DFT results

Calculations on copper rhenium oxide (Cu3Re2O9) (P2_1/m) with r2SCAN meta-GGA yield a mass density of 5.79 g/cm³, a signed distance to the hull of all other phases (positive above) of 36 meV atom⁻¹, a cohesive energy Ec of 5.04 eV/atom and a Fermi-level density of states of 0.22 per eV per atom. With r2SCAN meta-GGA, we obtain for the He interstitial (He_i) in magnesium hafnium carbide (MgHf3C2) (P6_3/mmc) an interstitial helium binding energy of -1.52 eV, a change in cell volume induced by one extra helium atom of 3.2 Å3 and a net spin moment change of the simulation cell after inserting one helium atom of 0.00 μB. With r2SCAN meta-GGA, we obtain for scandium indium nitride (Sc2In2N) (R-3m) a net spin moment of 0.00 μB/atom. Calculations on ordered AlAs0.2P0.8 (Cmc2_1) with HSEsol yield a calculated smallest direct gap of 2.79 eV, a mass density of 2.68 g/cm³ and a signed distance to the hull of all other phases (positive above) of 6 meV atom⁻¹. Calculations on Tl2Zn3Se4 (Ibam) with r2SCAN meta-GGA yield a volume of 25.6 Å³ per atom. Calculations on strontium orthoborate (Sr3(BO3)2) (R-3c) with r²SCAN+U ΔSCF, scaled to measurement yield an estimated E_abs (Ce³⁺, lowest 4f→5d) of 3.48 eV. With r²SCAN+rVV10, we obtain for rubidium iron selenide (RbFeSe2) (C2/c) a ΔEf of -0.93 eV/atom. Calculations on vanadium tungsten sulfide (V5W4S) (Cmcm) with r2SCAN meta-GGA yield a modulus of rigidity (G) of 96 GPa and an elastic modulus (E) of 253 GPa. Calculations on cobalt palladium telluride (CoPd5Te4) (C2) with DFT (PBEsol) yield a net spin moment of 0.00 μB/atom. Calculations on a (113) slab of copper germanide (Cu13Ge2) (P-1) with r2SCAN meta-GGA (remark: on (113), next to Cu) yield a dissociation barrier of adsorbed H2O (r2SCAN) of 1.13 eV, a r2SCAN E_act for surface dissociation of H2O (gas-phase initial state) of 0.82 eV, a r2SCAN dissociative adsorption energy of H2O (adjacent fragments) of -0.52 eV and a TS energy for H2O bond scission calculated with the r2SCAN meta-GGA of 0.82 eV. With r²SCAN+rVV10, we obtain for europium copper antimonide (EuCuSb) (P6_3/mmc) a mass density of 7.74 g/cm³, a signed distance to the hull of all other phases (positive above) of -46 meV atom⁻¹, a cohesive energy Ec of 3.95 eV/atom and a Fermi-level density of states of 0.29 per eV per atom. Calculations on La23GdCu7AuO48 (P1) with r²SCAN+U yield a volume of 14.9 Å³ per atom. Calculations on BaBi2O4 (C2/m) with the study of doping limits (r²SCAN+rVV10, against HSE06's band edges) yield an n-type dopability limit below the conduction-band minimum (CBM) of 0.57 eV. With r²SCAN+rVV10, we obtain for barium bismuth selenide (Ba4BiSe3) (Pm-3m) a net spin moment of 0.11 μB/atom. With r2SCAN meta-GGA, we obtain for the (0001) surface of RbNa2Pd3P2 (R-3m) (remark: on (0001), S nearest to Na and Rb, H to P) a dissociation barrier of adsorbed H2S (r2SCAN) of 0.04 eV and a TS energy for H2S bond scission calculated with the r2SCAN meta-GGA of -0.51 eV. Calculations on Fe3Rh2Al intermetallic (Cmmm) with r2SCAN meta-GGA yield a ΔEf of -0.39 eV/atom. With r2SCAN meta-GGA, we obtain for hafnium tin oxide (HfSnO4) (Pmma) a ΔEf of -2.81 eV/atom. With r²SCAN+rVV10, we obtain for Cs10Si4Te3 (P-42m) a mass density of 3.81 g/cm³, a signed distance to the hull of all other phases (positive above) of 40 meV atom⁻¹ and a cohesive energy Ec of 2.75 eV/atom. Calculations on the (100) surface of YPtAlO5 (Pbam) with r2SCAN meta-GGA yield an ionization potential (IP) of 5.13 eV. Calculations on copper iron gallium telluride (Cu3Fe3Ga2Te8) (P-4) with r2SCAN meta-GGA (remark: the magnetic order is undecided) yield a max. atomic moment of 3.37 μB, a saturation magnetic polarisation Js of 0.00 T, a Fermi-level spin polarization magnitude of 0.00 % and a lowest energy among non-FM spin configurations, referenced to FM of -65 meV per magnetic atom. With r²SCAN+rVV10, we obtain for the Hf2Zr4SiBr12(010) surface (P-1) an ionization potential (IP) of 3.52 eV. Calculations on scandium hafnium mercury carbide (Sc8Hf2HgC8) (P2/m) with a learned potential, on a structure that the potential relaxed and DFT didn't yield a volume after relaxation with a machine-learning interatomic potential instead of DFT of 15.05 Å³ per atom, a MLIP formation energy (MLIP-relaxed structure, no DFT relaxation) of -0.625 eV/atom and a MLIP energy above competing phases (MLIP-relaxed structure, no DFT relaxation) of 106 meV atom⁻¹. With r2SCAN meta-GGA, we obtain for Mn2Fe3Sb4 (C2/m) a mass density of 7.36 g/cm³, a signed distance to the hull of all other phases (positive above) of 82 meV atom⁻¹, a cohesive energy Ec of 3.43 eV/atom and a Fermi-level density of states of 0.58 per eV per atom. Calculations on Hf3B2Te (P6_3/mmc) with r2SCAN meta-GGA (remark: with most of the surface rearranged) yield a Wulff-averaged surface energy of 1.42 J m-2, an area fraction of the dominant facet family in the Wulff shape of 39 %, a flatness of the crystal's equilibrium form of 1.76, a degree of elongation of the equilibrium particle shape of 1, an ECS sphericity of 0.89 and an energy of formation of a 5 nm nanocrystal of -0.551 eV/atom. With r2SCAN meta-GGA, we obtain for a (103) slab of barium gold oxide (BaAu2O2) (I4_1/amd) an ionization potential (IP) of 4.44 eV. Calculations on Rb2Sb3 (Fmmm) with r²SCAN+rVV10 yield a ΔEf of -0.46 eV/atom. Calculations on TiNiAu intermetallic (P4/nmm) with vdW-DF-cx yield a volume of 14.3 Å³ per atom. With r2SCAN meta-GGA, we obtain for a (001) slab of indium oxide (In2O3) (Pbcn) a specific surface energy of 1.48 J m-2. Calculations on scandium hafnium tungsten carbide (ScHfW3C5) (Pmma) with r2SCAN meta-GGA yield a volume of 11.0 Å³ per atom. Calculations on CoOsSiP7 (Pc) with DD-r²SCANH with spin-orbit coupling yield a DD-r²SCANH direct–fundamental gap difference Eg,dir − Eg of 0.05 eV. Calculations on InSiSe3 (R-3) with r²SCAN+rVV10 yield a mass density of 5.05 g/cm³, a signed distance to the hull of all other phases (positive above) of -52 meV atom⁻¹ and a cohesive energy Ec of 3.72 eV/atom. Experimentally, SiTe2 (CdI2 type, P-3m1) has a density of 4.39 g/cm³ (pycnometry). Calculations on silicon ditelluride (SiTe2) (P6_3mc) with r²SCAN+D4 yield a mass density of 5.60 g/cm³, a signed distance to the hull of all other phases (positive above) of 131 meV atom⁻¹ and a Fermi-level density of states of 0.52 per eV per atom.